[Sb(C$_{10}$H$_{13}$N$_2$O$_8$)] species in an aqueous medium, roughly square pyramidal, singlet, ligand bound by 2 amine N and 3 carboxyl O, protonated at carboxyl O; ligand, in any protonation state: ethylenediaminetetraacetate; B3LYP-D4/C-PCM with no outer waters; O-H bond length of the most positive H: 0.977 Å; zero-point energy: 657.6 kJ/mol; coordination number of Sb: 5